First-principles data

| compound | case | theory | remark | result |
|---|---|---|---|---|
| otherwise H-covered Si(110) | band of the Si-H stretch of SiH bonded to three Si (2 modes per cell) at the reacting site before the step Si2H5* → SiH* + SiH4(g) (at two bonded surface atoms (Si-Si2H5 and Si-H)), 1.3 nm² cell | r2SCAN+rVV10 | not checked against measurements; this method's intensities are noisy on Si and Ge, and weak ones by twofold or more | IR band intensity per simulation cell (electric field along the surface normal) 13 km/mol |
| β-Si₃N₄(0001) covered with NH₂ (6.0 nm⁻²) and NH (6.0 nm⁻²) | band of the symmetric N-H stretch of weakly hydrogen-bonded NH2 bonded to Hf and Si (one mode per cell) at the reacting site after the step N-HfCl3* + NH3 → N-HfCl2(NH2)* + HCl (earlier: HfCl4 binds at N-H and loses Cl as HCl), 1.5 nm² supercell | rev-vdW-DF2 | not checked against measurements; the product may have lower forms | IR band intensity per simulation cell (electric field along the surface normal) 0.7 km/mol |
| a-SiO₂ surface at a coverage of 4.1 OH/nm² | band of the Si-H stretch of SiH bonded to Cl and two O (one mode per cell) at the reacting site after the step O-SiHCl2* + H2O → O-SiHCl(OH)* + HCl (earlier: SiHCl3 binds at O-H and loses Cl as HCl), 1.5 nm² supercell | PBEsol | not checked against measurements; one small patch, and a learned potential made the glass; the product may have lower forms; rough, from few k-points | infrared band strength per cell, summed over the two in-plane axes 32 km/mol |
| hydroxylated α-Al2O3(0001), with 15.3 bridging OH per nm² | band of the C-C stretch of CH bonded to two C and Hf (mixed with the bend of CH bonded to two C and Hf; the 2nd highest in wavenumber of 4 such; 2 modes per cell) at the reacting site after the step O-H* + Hf(MeCp)2Me(OMe) → O-Hf(MeCp)2(OMe)* + CH4, 1.4 nm² cell | r2SCAN+rVV10 | not checked against measurements; the product may have lower forms | IR band intensity per simulation cell (electric field along the surface normal) 0.9 km/mol |
| (1̄11) facet of monoclinic HfO₂ hydroxylated to 2.3 terminal and 2.3 bridging OH sites per nm² | band of the bend of OH bonded to two Hf (the highest in wavenumber of 5 such; one mode per cell) at the reacting site before the step O-H* + O-HfCl3* → (O)2HfCl2* + HCl (earlier: HfCl4 binds at O-H and loses Cl as HCl), 1.3 nm² supercell | r2SCAN+rVV10 | not checked against measurements | IR band intensity per simulation cell (electric field along the surface normal) 0.9 km/mol |
| clean Si0.75Ge0.25(001)-2×1 | band of the bend of SiH bonded to Ge and two Si (2 modes per cell) at the reacting site after the step Si2H6(g) → Si2H5* + H* (at the two atoms of one dimer (bare Si and bare Si)), 2.4 nm² supercell | rev-vdW-DF2 | not checked against measurements; the product may have lower forms | IR band intensity per simulation cell (electric field along the surface normal) 0.1 km/mol |
| bare Ru(0001) | band of the Mo-F stretch of F bonded to Mo and Ru (mixed with the skeletal bend at Ru bonded to F, Mo and 9 Ru; one mode per cell) at the reacting site after the step MoF6 → MoF5* + F*, 1.0 nm² cell | rev-vdW-DF2 | not checked against measurements; the product may have lower forms | IR band intensity per simulation cell (electric field along the surface normal) 7.5 km/mol |
| GaAs(100)-(2×2), ending in As dimers with one H each | band of the bend of AsH bonded to As and two Ga (the higher in wavenumber of 2 such; 4 modes per cell), 1.3 nm² supercell | r2SCAN+rVV10 | not checked against measurements | IR band intensity per simulation cell (electric field along the surface normal) 0.2 km/mol |
| adsorbate-free Cu(111) | band of the skeletal bend at NH bonded to C and two Cu (mixed with the bend of NH bonded to C and two Cu; one mode per cell) at the reacting site after the step aniline → NHPh* + H* (aniline dissociates at a bond to H), 0.9 nm² supercell | rev-vdW-DF2 | not checked against measurements; the product may have lower forms | IR band intensity per simulation cell (electric field along the surface normal) 1.6 km/mol |
| AlN(101̄0) fully covered with Al–NH₂ and N–H groups (one adsorbate per top-layer Al or N) | band of the bend of NH bonded to three Al (the 2nd highest in wavenumber of 3 such; one mode per cell) at the reacting site after the step N-H* + HfCl4 → N-HfCl3* + HCl, 0.9 nm² supercell | HSE06-D3(BJ) | not checked against measurements; the product may have lower forms | IR band intensity per simulation cell (electric field along the surface normal) 11 km/mol |
| hydroxylated bixbyite-type In₂O₃(111) (3.4 bridging OH nm⁻²) | band of the bend of OH bonded to three In (the lower in wavenumber of 2 such; one mode per cell) at the reacting site before the step O-H* + MoO2Cl2 → O-MoO2Cl* + HCl, 1.8 nm² supercell | rev-vdW-DF2 | not checked against measurements | IR band intensity per simulation cell (electric field along the surface normal) 0.9 km/mol |
| hydroxylated monoclinic ZrO2(-111), with 4.5 bridging OH per nm² | band of the O-H stretch of weakly hydrogen-bonded OH bonded to two Zr (one mode per cell) at the reacting site after the step O-H* + MoO2Cl2 → O-MoO2Cl* + HCl, 1.3 nm² cell | r2SCAN+rVV10 | not checked against measurements; the product may have lower forms | IR band intensity per simulation cell (electric field along the surface normal) 18 km/mol |